First-principles data

crystal; space group; case; method; result; experimental value
Nb3MoRu2; P4/mmm, No. 123; -; MACE-MPA-0 (machine-learned potential); E_f -0.20 eV atom⁻¹; -
CuNi5Al2; I4/mmm, No. 139; -; LDA; DOS within ~0.2 eV of E_F 0.716 states/eV per atom; -
BiSb3S3; R-3m, No. 166; -; rVV10; DOS within ~0.4 eV of E_F 0.118 states/eV per atom; -
zircon-type HfSiO4; -; -; GGA-PBEsol; computed band-gap energy 5.30 eV; HfSiO4 (amorphous): band gap 6.0 eV
PbNiO3; Pm-3m, No. 221; -; GGA-PBEsol; "DOS within ~0.2 eV of E_F 0.590 states/eV per atom; modulus of rigidity (Hill average) 82.20 GPa; modulus of elasticity (Hill average) 214.5 GPa; elastic tensor component C11 302.4 GPa; elastic tensor component C12 122.9 GPa; elastic tensor component C44 77.52 GPa"; -
MgZn5O6; C222, No. 21; under biaxial strain of -0.8% in the (010) plane; HSE06+D3(BJ); computed band-gap energy 2.79 eV; -
Ta2Mo9; C2/m, No. 12; shear strain of +2.25% between the [001] and [010] directions; r²SCAN; "mean distance to the closest neighbouring atom 2.706 angstrom; shortest bond length from Ta to its first coordination sphere 2.751 angstrom; largest Ta–ligand distance in the first coordination shell 2.808 angstrom"; -
D022 NbPd3; -; -; GGA-PBEsol; "DOS within ~0.2 eV of E_F 0.467 states/eV per atom; average Fermi velocity 4.585 10⁵ m/s"; -